{"formula": "NaBiS2", "sg": "R-3m", "case": "-0.8% isotropic strain within the (0001) plane", "xc": "DFT (LDA)", "volume [Å^3/atom]": 22.8}
{"formula": "RbO", "sg": "P63/mmc", "xc": "DFT (LDA)", "volume [Å^3/atom]": 18.7}
{"formula": "Be2Ge", "sg": "Fm-3m", "case": "+1.5% isotropic strain within the (110) plane", "xc": "MACE-MPA-0 (machine-learned potential)", "volume [Å^3/atom]": 12.9}
{"formula": "SrHfMn2Ga10", "sg": "Pmmm", "xc": "DFT (LDA)", "volume [Å^3/atom]": 16.5}